r2SCAN+rVV10 with HSE06 band edges predicts that R-3m AgInO2(01-12) on P4/ncc Sr3SiO5(101) has a valence-band edge of AgInO2 above that of Sr3SiO5 of 0.48 eV and a conduction-band edge of AgInO2 above that of Sr3SiO5 of -3.51 eV.
r2SCAN+rVV10 with HSE06 band edges gives the Te3SeO8(001) (P-1)/lanthanum oxyfluoride (100) (P4/nmm) heterojunction a valence-band edge of Te3SeO8 above that of LaOF of 0.24 eV and a conduction-band edge of Te3SeO8 above that of LaOF of -2.24 eV.
r2SCAN+rVV10 with HSE06 band edges predicts that the tristrontium silicate (101) (P4/ncc)/boron nitride (110) (F-43m) heterojunction has a valence-band edge of Sr3SiO5 above that of BN of 0.00 eV and a conduction-band edge of Sr3SiO5 above that of BN of -0.18 eV.
r2SCAN+rVV10 with HSE06 band edges gives the aluminum phosphide (110) (F-43m)/lanthanum bromide (11-20) (P63/m) heterojunction a valence-band edge of AlP above that of LaBr3 of 2.04 eV and a conduction-band edge of AlP above that of LaBr3 of -0.10 eV.